{"compound": "lanthanum zirconium indium oxide La2ZrInO", "space_group": "P4/mmm, #123", "method": "MACE-MPA-0 (machine-learned potential)", "cell volume per atom [Å³/atom]": 24}
{"compound": "scandium tin telluride ScSnTe", "space_group": "P4/nmm, #129", "system": "-0.5% equibiaxial strain in (001)", "method": "HSE06 hybrid DFT", "cell volume per atom [Å³/atom]": 25}
{"compound": "titanium manganese sulfide TiMn2S6", "space_group": "P-3m1, #164", "method": "r2SCAN+rVV10", "remark": "without LO-TO splitting", "highest phonon wavenumber at q = 0 (without LO–TO splitting) [cm⁻¹]": 405}
{"compound": "LaLuSbBi", "space_group": "Cm, #8", "method": "AM05", "density of states within about 0.4 eV of the Fermi energy [states/eV per atom]": 0.191}
{"compound": "nickel monoaluminide", "space_group": "C2/m, #12", "method": "GGA-PBEsol", "remark": "without LO-TO splitting", "highest phonon wavenumber at q = 0 (without LO–TO splitting) [cm⁻¹]": 391}
{"compound": "hafnium vanadium phosphide HfVP", "space_group": "P-62m, #189", "method": "GGA-PBEsol", "calculated density [g/cm³]": 9.862, "mean nearest-neighbour (NN) spacing [Å]": 2.508, "lattice constant a [Å]": 6.635, "c [Å]": 3.451, "average nearest-neighbor distance at the 11-coordinate Hf site [Å]": 2.793}
{"compound": "In4Sn2SeS", "space_group": "I-4, #82", "method": "r2SCAN meta-GGA", "E_f [eV atom⁻¹]": -0.3}
{"compound": "Zn4Se2STe", "space_group": "I-42m, #121", "method": "WC+SOC", "electron band mass [m₀]": 0.09}